* InZr$_{4}$MgC$_{2}$ (P-6m2), neutral vacancy on the Mg sublattice, periodic cell with 32 atoms: r²SCAN near-Fermi-level density of states (DOS, window half-width ≈ 0.4 eV) 0.482 states/eV per atom
* SnHfO$_{4}$ (I-4m2), In atom occupying a Hf lattice site, 1 of 5 replaced: LAK net spin magnetisation per cell 1 μB, largest single-site spin moment (m$_{max}$) 0.176 μB